First-principles data

Calculations on Hf2Ru [I4/mmm] (on the lattice of Ti2Ru) with r2SCAN meta-GGA yield a calculated VBM–CBM gap of 0.0 eV.

With DSH, we obtain for CaBiS2Br [C2/m] a calculated VBM–CBM gap of 3.2 eV.

Calculations on Mg2SeTe [I-42d] (+1.5% biaxial strain in the (100) plane, other dimensions held) with evGW0@PBEsol yield a calculated VBM–CBM gap of 3.5 eV.

With DFT (PBEsol), we obtain for SrCa2Bi2 [P-3m1] a calculated VBM–CBM gap of 0.9 eV.

With HSE06 hybrid DFT, we obtain for AsVO4 [I41/amd] a calculated VBM–CBM gap of 2.4 eV.

Calculations on In5AlAs2Sb4 [P3m1] with B3PW91 yield a calculated VBM–CBM gap of 0.4 eV.

Calculations on NbSe4 [P4/mcc] with r2SCAN meta-GGA yield a calculated VBM–CBM gap of 0.0 eV.

With HSE06 hybrid DFT, we obtain for MgS [P42/mnm] a calculated VBM–CBM gap of 4.5 eV.

With HSE06 hybrid DFT, we obtain for PdO2F [C2221] (on the lattice of NiO2F) a calculated VBM–CBM gap of 0.0 eV.

Calculations on TiTaAl2 [P2/m] with DFT-LDA yield a calculated VBM–CBM gap of 0.0 eV.

Calculations on SrCO3 [Imm2] with AM05 yield a calculated VBM–CBM gap of 4.5 eV.

With r2SCAN meta-GGA, we obtain for Ag2PbS2Te [Imm2] a calculated VBM–CBM gap of 0.0 eV.